Calculated properties

* Mg6ZnS2Se5 (space group R3m): PBEsol ΔHf -1.2 eV atom⁻¹
* CaPdRhGe₂ (space group I4̄m2): PBEsol ΔHf -0.8 eV atom⁻¹
* CdHgS2 (space group I-42d): WC (remark: doubtful: it includes the strain energy of another functional's geometry) ΔHf -0.4 eV atom⁻¹
* SrMgAl₄ (space group P6/mmm): PBEsol+D3 ΔHf -0.1 eV atom⁻¹